First-principles data

At the PBE0-D3(BJ)//ωB97X-D3(BJ) level, electron-impact ion-pair formation from gas-phase SiCl(SH) yielding SiCl⁺ and SH⁻ (remark: not checked against measurements) shows an Eth (thermochemical, 0 K) of 8.88 eV.